Compound, Symmetry, Theory, Calculated energy band gap [eV]
Na2Bi4O7, P-1, r2SCAN+rVV10, 2.41
Mn3Al10, P63/mmc, DFT-r2SCAN, 0.00